* rhombohedral Zn<sub>2</sub>PBr [R3m]: PBE+D3(BJ) ρ 4.301 g cm⁻³, mean nearest-neighbor separation 2.361 angstrom, lattice parameter a 3.985 angstrom, length of lattice vector c 20.35 angstrom, average P-site bond length (4 nearest neighbors) 2.291 angstrom
* trigonal CaMg<sub>2</sub>PBi [P3m1], +3.6% biaxial strain in the (11-20) plane: GW (G0W0 from LDA) theoretical band gap E<sub>g</sub> 0.5 eV
* MgZnO2 [P3m1]: SevenNet-0 (machine-learned potential) isotropic shear modulus μ (Hill approximation) 44.04 GPa, Young's modulus E in the Hill approximation 118.1 GPa, energy per atom referenced to the orthorhombic Cmmm polymorph (form 1) -31.56 meV atom⁻¹
* TiN [Fm-3m], on the lattice of ZrN: DFT (PBE) (remark: without LO-TO splitting) ω<sub>max</sub>(Γ) 243 cm^-1